Q: What does r²SCAN give for Mn₃GaB [#221]?
A: The net moment is 1.94 μB per atom.

Q: What does r²SCAN give for TiAs [#194]?
A: The bulk modulus is 127 GPa.

Q: What does PBEsol give for Cu₆Ga₂Al [#189]?
A: The volume is 12.4 Å³ per atom.

Task: estimate the HSE06 result for Zn₃BeAlAsS₄ [#4].
Answer: calculated least direct gap 3.60 eV

Task: estimate the DD-r2SCANH with spin-orbit coupling result for LaAlP₂ [#62].
Answer: excess of the least direct gap over the band gap by DD-r2SCANH 0.26 eV

Q: What does r2SCAN+rVV10 give for MgTe [#216]?
A: The shear modulus is 13 GPa and the Young's modulus is 36 GPa.

Task: estimate the r2SCAN+rVV10 result for the (201̄) surface of Tl₃CdBr₂Cl₃ [#12].
Answer: surface energy 0.32 J/m²

Task: estimate the HSE06 result for FeSb₈(BF₄)₇F₃₆ [#8].
Answer: calculated band gap 5.15 eV

Q: What does r²SCAN give for Cu₁₇S₈ [#3]?
A: The energy of formation is -0.12 eV per atom.

Task: estimate the r²SCAN result for KFe₄B₄ [#86].
Answer: bulk modulus 140 GPa

Q: What does r²SCAN give for NbRuSi₂ [#71]?
A: The density is 7.25 g/cm³, the energy above competing phases is 38 meV/atom, the cohesive energy is 6.15 eV/atom and the states at Fermi level is 0.49 per eV per atom.

Task: estimate the r²SCAN result for La₂TiN₃ [#15].
Answer: density 6.34 g/cm³, energy above competing phases 23 meV/atom, cohesive energy 6.13 eV/atom and states at Fermi level 0.36 per eV per atom